Simulation summary

| Formula | Case | Functional | Remark | E_a,fwd [eV] | Reaction energy, ΔE [eV] |
|---|---|---|---|---|---|
| a regular Si-O bond near the interface of HfO2/nitrided SiO2 on Si(001) | 1.4 Å into the amorphous SiO2 from interface 2, the first interface of SiO2 with HfO2, total charge 0, reaction: Si-O + H2 → Si-H + H-O | HSE | one path at one site in one model; an end point may not be fully relaxed; the reactants have a lower arrangement; not checked against measurements | 2.08 | 1.50 |